Calculated properties

Calculations on CsFeMoO$_5$ (P2$_1$2$_1$2$_1$, No. 19) with r2SCAN yield a magnetization M of 0.00 μB per atom.